| Formula | Space group | System | Method | Remark | Result |
|---|---|---|---|---|---|
| monoclinic zirconia | - | complex of Zr-site La and Zr-site Nb | HSE | - | (+1/0) CTL above the VBM 0.64 eV; (+1/0) CTL below the CBM 4.57 eV; (0/-1) CTL above the VBM 4.00 eV; (0/-1) CTL below the CBM 1.21 eV; (-1/-2) CTL above the VBM 4.61 eV; (-1/-2) CTL below the CBM 0.59 eV |
| Al4(P2S6)3 | C2, #5 | S monovacancy, site 4c at 0.08 0.02 0.76 | DD-RSH-CAM | - | (+2/+1) CTL above the VBM 0.18 eV; (+2/+1) CTL below the CBM 3.52 eV; (+1/0) CTL above the VBM 0.62 eV; (+1/0) CTL below the CBM 3.09 eV |
| YScSe3 | C2/m | Y vacancy | r²SCAN+rVV10 with HSE06 band edges | further charges may be stable | (+1/-1) CTL above the VBM 0.35 eV; (+1/-1) CTL below the CBM 1.09 eV; (-1/-3) CTL above the VBM 0.76 eV; (-1/-3) CTL below the CBM 0.68 eV |
| tetradymite-type Sb2Te2Se | - | Se antisite on the Sb site | r²SCAN+rVV10 with HSE06 band edges | - | (0/-1) CTL above the VBM 0.00 eV; (0/-1) CTL below the CBM 0.34 eV |
| Ga4SnO7 | Pmn21, #31 | Ga-site Cr, site 4b at 0.24 0.68 0.02 | r²SCAN with HSE06 band edges | further charges may be stable | (+2/+1) CTL above the VBM 0.38 eV; (+2/+1) CTL below the CBM 3.52 eV; (+1/0) CTL above the VBM 1.56 eV; (+1/0) CTL below the CBM 2.34 eV; (0/-1) CTL above the VBM 3.68 eV; (0/-1) CTL below the CBM 0.22 eV |
| gallium nitride (GaN) | - | complex of N-site As and Ga-site C | HSE | As_N–C_Ga(+1) can rearrange into a lower defect; As_N–C_Ga can rearrange into a lower defect | (+3/+1) CTL above the VBM 0.33 eV; (+3/+1) CTL below the CBM 2.87 eV |
| BaGa4O7 | Pmn21, #31 | O-site N, site 4b at 0.23 0.85 0.36 | HSE | - | (+1/0) CTL above the VBM 1.03 eV; (+1/0) CTL below the CBM 3.55 eV; (0/-1) CTL above the VBM 2.06 eV; (0/-1) CTL below the CBM 2.52 eV |
| SrB2S4 | P21/c, #14 | Sr monovacancy | HSE | - | (+2/0) CTL above the VBM 0.53 eV; (+2/0) CTL below the CBM 3.30 eV; (0/-2) CTL above the VBM 0.90 eV; (0/-2) CTL below the CBM 2.92 eV |